Simulation summary

clean Al(111), F atom (bonded to Mo; F-Mo 1.85 Å) of intact adsorbed MoF6, adsorbed at a surface density of 0.91 × 10¹⁴ per cm²
functional: r²SCAN+rVV10
remark: at best metastable, as a reacted form is lower
height above the adsorbate-free surface's top heavy atom: 4.0 Å

hydroxylated anatase TiO2(001), with 4.7 terminal OH per nm², C atom (bonded to N and 2 C; C-N 1.37 Å, C-C 1.40 to 1.41 Å) of intact adsorbed benzotriazole, coverage 0.78 per nm²
functional: r²SCAN+rVV10
remark: the real surface's full reconstruction is left out
height above the adsorbate-free surface's top heavy atom: 1.9 Å